r²SCAN predicts that hexagonal vanadium diboride (shear strain of +6.75% between the [0001] and [11-20] directions) has an electron-phonon coupling constant λ of 0.344 and an electron mean free path at 300 K of 8.741 nm. rev-vdW-DF2 predicts that 3R-tungsten disulfide (space group R3m, no. 160) has a unit cell dimension a of 3.174 Å, a c-axis length of 18.54 Å, a calculated density of 7.638 g/cm³ and a ⟨d<sub>NN</sub>⟩ of 2.417 Å. Experiment gives it a = 3.16, c = 18.45 Å (3R) and a density of 7.73 g/cm³ (3R). PET-OMat-S (machine-learned potential) gives cubic boron arsenide (under 3 GPa) an average κ<sub>L</sub> at 300 K of 1090 W m-1 K-1 and an average κ<sub>L</sub> at 300 K (isotopically pure) of 1233 W m-1 K-1. As measured, BAs (zincblende, F-43m) at ambient pressure has a thermal conductivity of 1300 W/(m K) (single crystal, 298 K, nearly defect-free). r²SCAN predicts that HfZrCN (space group P3m1, no. 156) has a calculated band gap E<sub>g</sub> of 0.00 eV. GW (G0W0@PBE) gives 3C-SiC (space group F-43m) (+2% uniaxial strain along [110]) a calculated smallest direct gap of 5.424 eV. Experiment gives unstrained SiC (cubic, F-43m) a smallest direct gap of 6.0 eV (300 K). PET-MAD-S 1.6 (machine-learned potential) predicts that AlNbC (space group R3m) has a Hill shear modulus of 87.92 GPa, an isotropic Young's modulus in the Voigt–Reuss–Hill (VRH) scheme of 223.2 GPa, a C<sub>11</sub> of 355.8 GPa, a C<sub>12</sub> of 100.1 GPa, a C<sub>13</sub> of 129.5 GPa and a C<sub>33</sub> of 150.4 GPa. PET-OMAD-S (machine-learned potential) gives Heusler ZrNi<sub>2</sub>Ga a softest optical mode frequency at q = 0 (negative if unstable) of 102.1 cm^-1. PBEsol predicts that ZrTaC2 (space group R-3m) has a volume per atom of 11.8 A^3/atom.